[B2GP-PLYP-D3(BJ)//ωB97X-D3(BJ)] electron-impact cracking of CClBrI₂ gas to CBrI₂⁺ + Cl + 2e⁻ (remark: this method's mean absolute error is over its lab check's limit): thermochemical threshold E_th(0 K) = 10.26 eV
[ωB97M-V//ωB97X-D3(BJ)] gas-phase dissociative ionization e⁻ + Mo(MeCp)(CO)2 → Mo(MeCp)(CO) + CO⁺ + 2 e⁻ (remark: not checked against measurements; a ground state's spin is unsure): thermochemical threshold E_th(0 K) = 16.17 eV
[CCSD(T)//ωB97X-D3(BJ)] gas-phase dissociative electron attachment e⁻ + Si(nPr)Cl → Si(nPr)⁻ + Cl (remark: not checked against measurements): thermochemical threshold E_th(0 K) = 3.59 eV
[r²SCAN-D4//ωB97X-D3(BJ)] reaction VI₄(g) + e⁻ → VI₃⁻(g) + I(g) (remark: not checked against measurements): thermochemical threshold E_th(0 K) = -0.97 eV
[PBE0-D3(BJ)//ωB97X-D3(BJ)] the gas-phase dissociative ionization e⁻ + SiCl2(OH)2 → SiCl(OH)2 + Cl⁺ + 2 e⁻ (remark: not checked against measurements): thermochemical threshold E_th(0 K) = 17.78 eV
[r²SCAN-D4//ωB97X-D3(BJ)] the gas-phase dissociative ionization e⁻ + hfac → CF3CCHC(O)CF3 + O⁺ + 2 e⁻, parent molecule: the neutral radical of the hexafluoroacetylacetonato ligand (remark: not checked against measurements): thermochemical threshold E_th(0 K) = 19.09 eV
[ωB97M-V//ωB97X-D3(BJ)] e + BCl → B+ + Cl- + e (ion-pair production, gas phase) (remark: not checked against measurements): thermochemical threshold E_th(0 K) = 10.00 eV
[r²SCAN-D4//ωB97X-D3(BJ)] the gas-phase dissociative electron attachment e⁻ + AlBr2I → AlBr2 + I⁻ (remark: not checked against measurements): thermochemical threshold E_th(0 K) = 0.30 eV
[B2GP-PLYP-D3(BJ)//ωB97X-D3(BJ)] the gas-phase ion-pair formation e⁻ + GaH3(PH3) → GaH2(PH3)⁺ + H⁻ + e⁻ (remark: not checked against measurements): thermochemical threshold E_th(0 K) = 8.70 eV
[CCSD(T)//ωB97X-D3(BJ)] dissociative attachment process e + AlF₂Cl → Cl⁻ + AlF₂ in the gas phase (remark: not checked against measurements): thermochemical threshold E_th(0 K) = 1.47 eV
[B2GP-PLYP-D3(BJ)//ωB97X-D3(BJ)] the gas-phase dissociative ionization e⁻ + AuMe(C2H4) → AuMe⁺ + C2H4 + 2 e⁻ (remark: not checked against measurements): thermochemical threshold E_th(0 K) = 10.69 eV
[B2GP-PLYP-D3(BJ)//ωB97X-D3(BJ)] gas-phase electron-impact dissociative ionization BCl₂(NCO) + e⁻ → Cl⁺ + BCl(NCO) + 2e⁻ (remark: not checked against measurements): thermochemical threshold E_th(0 K) = 17.90 eV